First-principles data

When the reaction MoH(Cp)* → Mo(Cp)* + H* on Mo(111) is calculated with rev-vdW-DF2 (remark: this method puts whole depositions too far uphill), the reaction energy E_rxn, non-interacting separate adsorbates is -0.13 eV.